First-principles data

Task: estimate the r2SCAN with HSE06 band edges result for the point defect S$_\text{F}$ in AgBiF$_{4}$ [P4/mmm] (defect formation energy minimized over growth conditions).
Answer: energy of defect formation with the Fermi level at the gap centre 3.23 eV

Q: What does r2SCAN with HSE06 band edges give for the point defect O$_\text{i}$ in 3R-silver aluminium oxide (μ$_{i}$ fixed by the host's decomposition phases) (remark: further charges may be stable)?
A: The energy of defect formation with the Fermi level at the gap centre is 3.60 eV.

Task: estimate the r2SCAN with HSE06 band edges result for B on Si's site in CaAl2SiO6 [Cc] (in the growth that favours it most).
Answer: energy of defect formation with the Fermi level at the gap centre -0.31 eV

Task: estimate the r2SCAN with HSE06 band edges result for Al on Cu's site in AgCuAl2O4 [P-6m2] (in the growth that favours it most) (remark: further charges may be stable).
Answer: energy of defect formation with the Fermi level at the gap centre 5.23 eV

Task: estimate the r2SCAN with HSE06 band edges result for the point defect Mg$_\text{In}$ in CaIn$_{2}$O$_{4}$ (calcium indium oxide) [Fd$\bar{3}$m] (defect formation energy minimized over growth conditions) (remark: further charges may be stable).
Answer: energy of defect formation with the Fermi level at the gap centre 1.32 eV

Q: What does r2SCAN with HSE06 band edges give for Li on Be's site in BeGeN2 [I-42d] (in equilibrium with the phases into which the crystal would decompose) (remark: further charges may be stable)?
A: The energy of defect formation with the Fermi level at the gap centre is 1.28 eV.

Q: What does r2SCAN with HSE06 band edges give for the point defect V$_\text{Cu}$ in stannite-type CuZn$_{2}$InSe$_{4}$ (defect formation energy minimized over growth conditions)?
A: The energy of defect formation with the Fermi level at the gap centre is 0.13 eV.

Task: estimate the r2SCAN with HSE06 band edges result for the point defect Cl$_\text{S}$ in B1 magnesium monosulfide (defect formation energy minimized over growth conditions) (remark: further charges may be stable).
Answer: energy of defect formation with the Fermi level at the gap centre -0.50 eV